Calculated properties

Calculations on the band of the symmetric Hf-O stretch of OH bonded to two Hf (mixed with the Hf-O stretch of OH bonded to Hf; one mode per cell) at the reacting site before the step O-H* + MoO2Cl2 → O-MoO2Cl* + HCl on amorphous HfO2 with 6.7 OH per nm² (1.2 nm² cell) with r²SCAN+rVV10 (remark: such values missed their lab check in r2SCAN+rVV10; one small patch, and a learned potential made the glass; less sure, as it couples to atoms that were held) yield a harmonic wavenumber of 523 cm-1 and a harmonic wavenumber with D in place of H of 480 cm-1.
Calculations on the B_C-Sn_C associate in diamond (C) (charge 0, spin 1/2, about C3v symmetry, nucleus: C with 4 C at 1.52 to 1.55 Å, 2.21 Å from the atom with the most spin, mean of 3 alike) with r²SCAN on HSE06 geometries (remark: in a test radical the isotropic part was over 25% off the all-electron value) yield an isotropic ¹³C hyperfine coupling a of 40.2 MHz and an axial ¹³C hyperfine coupling b (A∥ = a + 2b) of 5.50 MHz.
Calculations on a-In-Ga-Zn-O (In:Ga:Zn = 4:1:1) containing an O_i defect (at a site where it rests at charge 0 as a peroxide ion, with O bonded to Zn at 2.08 Å, In at 2.16 Å, and O bonded to In at 2.18 Å, In at 2.31 Å, Zn at 2.36 Å) with HISS (remark: a learned potential made the glass; not checked against measurements, and a related check on crystals missed; one site in one model) yield a transition level below conduction band (0/-2) of 0.96 eV.
With r²SCAN+rVV10, we obtain for the band of the symmetric Si-H stretch of SiH3 bonded to Si (one mode per cell) at the reacting site before the step SiH3* → SiH* + H2(g) (at two bonded surface atoms (Si-SiH3 and Si-H)) on otherwise H-covered Si(110) (1.3 nm² cell) (remark: not checked against measurements) an infrared intensity (per cell, field normal to the surface) of 28 km/mol.